DFT results

Si, (C<sub>Si</sub> + Sb<sub>Si</sub>) complex, charge 0, spin 1/2, about C3v symmetry, nucleus: Sb with 3 Si at 2.57 to 2.58 Å and 1 C at 2.58 Å, part of the defect, 2.58 Å from the atom with the most spin / HSE06 (remark: the isotropic part lacks core polarization) / isotropic part of the ¹²¹Sb hyperfine tensor: 2937 MHz / anisotropic ¹²¹Sb hyperfine constant b (A∥ = a + 2b): 43.5 MHz